PBEsol run on TaNbRu2 (P4/mmm), +0.75% biaxial strain in the (001) plane finished: near-Fermi-level density of states (DOS, window half-width ≈ 0.2 eV) = 0.890 states/eV per atom, average in-plane stress (tensile positive) = 2.194 GPa
PBE run on LuCuSn (P63mc), -1.6% biaxial strain in the (10-10) plane finished: near-Fermi-level density of states (DOS, window half-width ≈ 0.2 eV) = 0.155 states/eV per atom
PBEsol run on CoPtAl5 (Cm, #8), lattice parameters set to CoNiAl5 values finished: near-Fermi-level density of states (DOS, window half-width ≈ 0.2 eV) = 0.390 states/eV per atom
PBEsol run on YbZn2Sb2 (P-3m1, #164) finished: near-Fermi-level density of states (DOS, window half-width ≈ 0.2 eV) = 0.066 states/eV per atom, elastic stiffness c11 = 94.03 GPa, elastic stiffness c12 = 44.66 GPa, elastic stiffness c13 = 30.40 GPa, elastic stiffness c33 = 78.90 GPa, elastic stiffness c44 = -3.33 GPa
LDA run on Au2PbP2 (Cmcm, #63) finished: near-Fermi-level density of states (DOS, window half-width ≈ 0.2 eV) = 0.335 states/eV per atom
r2SCAN run on PtNiSi2 (Pmc21) finished: near-Fermi-level density of states (DOS, window half-width ≈ 0.2 eV) = 0.227 states/eV per atom
PBE run on TaVN2 (P3m1), at 1.5 GPa finished: near-Fermi-level density of states (DOS, window half-width ≈ 0.2 eV) = 0.427 states/eV per atom, average electron speed at the Fermi level = 2.552 10⁵ m/s
rev-vdW-DF2 run on face-centered cubic rhenium finished: near-Fermi-level density of states (DOS, window half-width ≈ 0.2 eV) = 0.877 states/eV per atom, average electron speed at the Fermi level = 7.238 10⁵ m/s
LAK run on purple plague (AuAl2) (Fm-3m, #225), uniaxially strained by +1% along [111] finished: near-Fermi-level density of states (DOS, window half-width ≈ 0.2 eV) = 0.294 states/eV per atom, average electron speed at the Fermi level = 11.26 10⁵ m/s, strain energy Es = 0.847 meV/atom, applied uniaxial stress (σ > 0 for tension) = 1.494 GPa
LDA run on ZrMo3C2N2 (P-3m1, #164), biaxially strained by +1% in the (11-20) plane finished: near-Fermi-level density of states (DOS, window half-width ≈ 0.2 eV) = 0.382 states/eV per atom
PBEsol run on FePt2Ni (P4/mmm, #123), uniaxially strained by -2% along [001] finished: near-Fermi-level density of states (DOS, window half-width ≈ 0.2 eV) = 0.864 states/eV per atom, average electron speed at the Fermi level = 3.524 10⁵ m/s, DOS spin polarization near EF = -53.41 %, largest single-site spin moment (m_max) = 3.092 μ_B, strain energy Es = 3.130 meV/atom, applied uniaxial stress (σ > 0 for tension) = -3.653 GPa
PBE run on HfTi2NbN4 (Pmm2, #25), at 1.5 GPa finished: near-Fermi-level density of states (DOS, window half-width ≈ 0.2 eV) = 0.399 states/eV per atom
PBEsol run on AlCoPtNi (Pmm2) (remark: doubtful) finished: near-Fermi-level density of states (DOS, window half-width ≈ 0.2 eV) = 1.007 states/eV per atom, average electron speed at the Fermi level = 2.316 10⁵ m/s, DOS spin polarization near EF = -55.27 %, largest single-site spin moment (m_max) = 1.188 μ_B
LDA (VWN) run on PdPtNi2 (P2/m, #10), lattice parameters set to CoPtNi2 values finished: near-Fermi-level density of states (DOS, window half-width ≈ 0.2 eV) = 1.590 states/eV per atom, average electron speed at the Fermi level = 2.645 10⁵ m/s, DOS spin polarization near EF = -61.62 %, largest single-site spin moment (m_max) = 0.765 μ_B
LDA (VWN) run on Co3Fe (Pm-3m, #221) finished: near-Fermi-level density of states (DOS, window half-width ≈ 0.2 eV) = 1.204 states/eV per atom, average electron speed at the Fermi level = 3.023 10⁵ m/s, DOS spin polarization near EF = -55.37 %, largest single-site spin moment (m_max) = 2.549 μ_B
PBE+D3 run on AuSbF2Br2 (P4mm, #99) finished: near-Fermi-level density of states (DOS, window half-width ≈ 0.2 eV) = 0.142 states/eV per atom
MS2 run on Sr2HfRuO6 (P4/mmm), at 10 GPa finished: near-Fermi-level density of states (DOS, window half-width ≈ 0.2 eV) = 0.423 states/eV per atom
r2SCAN run on Hf3Ge2 (P4/mbm, #127) finished: near-Fermi-level density of states (DOS, window half-width ≈ 0.2 eV) = 0.598 states/eV per atom
RPBE run on B2 NiMn (Pm-3m) finished: near-Fermi-level density of states (DOS, window half-width ≈ 0.2 eV) = 0.745 states/eV per atom, average electron speed at the Fermi level = 3.296 10⁵ m/s, DOS spin polarization near EF = -61.14 %, largest single-site spin moment (m_max) = 3.552 μ_B
PBE run on CrBC (R-3m, #166) finished: near-Fermi-level density of states (DOS, window half-width ≈ 0.2 eV) = 0.681 states/eV per atom
PBEsol run on BaMgIrO4 (I4mm, #107) finished: near-Fermi-level density of states (DOS, window half-width ≈ 0.2 eV) = 0.522 states/eV per atom, DOS spin polarization near EF = -40.93 %, largest single-site spin moment (m_max) = 0.531 μ_B
PBEsol+SOC run on Ga4N3Sb (P3m1, #156) finished: near-Fermi-level density of states (DOS, window half-width ≈ 0.2 eV) = 0.136 states/eV per atom
PBEsol run on CoPdSbAs (Pmm2) finished: near-Fermi-level density of states (DOS, window half-width ≈ 0.2 eV) = 0.569 states/eV per atom
PBE run on β′-ZnAg (Pm-3m, #221) finished: near-Fermi-level density of states (DOS, window half-width ≈ 0.2 eV) = 0.244 states/eV per atom, average electron speed at the Fermi level = 14.18 10⁵ m/s
PW91 run on YB6 (Pm-3m), on the lattice of LaB6 finished: near-Fermi-level density of states (DOS, window half-width ≈ 0.2 eV) = 0.126 states/eV per atom
LDA run on PdNiGeSi (Pmc2_1, #26), uniaxially strained by -1.2% along [100] finished: near-Fermi-level density of states (DOS, window half-width ≈ 0.2 eV) = 0.251 states/eV per atom, strain energy Es = 0.759 meV/atom, applied uniaxial stress (σ > 0 for tension) = -1.377 GPa
PBEsol run on D022 tantalum trialuminide finished: near-Fermi-level density of states (DOS, window half-width ≈ 0.2 eV) = 0.158 states/eV per atom, average electron speed at the Fermi level = 3.498 10⁵ m/s, Drude plasma energy ħω_p averaged over directions = 1.983 eV, ħω_p,ab = 1.935 eV, intraband plasma frequency ωp (E ∥ c) = 2.076 eV, orientationally averaged ρλ figure of merit = 49.70 10⁻¹⁶ Ω m²
PBEsol run on Ag4PdNiSn2 (Pm, #6), biaxially strained by +2% in the (001) plane finished: near-Fermi-level density of states (DOS, window half-width ≈ 0.2 eV) = 0.448 states/eV per atom, strain energy Es = 4.919 meV/atom, average in-plane stress (tensile positive) = 2.439 GPa
LDA run on 1T-platinum diselenide (P-3m1, #164), uniaxially strained by +2.4% along [1-100] finished: near-Fermi-level density of states (DOS, window half-width ≈ 0.2 eV) = 0.253 states/eV per atom, strain energy Es = 4.167 meV/atom, applied uniaxial stress (σ > 0 for tension) = 2.864 GPa
rSCAN run on InH2F (P4/mmm, #123) finished: near-Fermi-level density of states (DOS, window half-width ≈ 0.2 eV) = 0.059 states/eV per atom
PBEsol run on FePtNi2 (Pmma, #51), biaxially strained by +1.5% in the (100) plane finished: near-Fermi-level density of states (DOS, window half-width ≈ 0.2 eV) = 0.806 states/eV per atom, DOS spin polarization near EF = -56.41 %, largest single-site spin moment (m_max) = 2.996 μ_B, strain energy Es = 6.812 meV/atom, average in-plane stress (tensile positive) = 6.133 GPa
WC run on PtNi3 (Pmmm, #47), uniaxially strained by +2.4% along [010] finished: near-Fermi-level density of states (DOS, window half-width ≈ 0.2 eV) = 1.580 states/eV per atom, DOS spin polarization near EF = -72.67 %, largest single-site spin moment (m_max) = 0.697 μ_B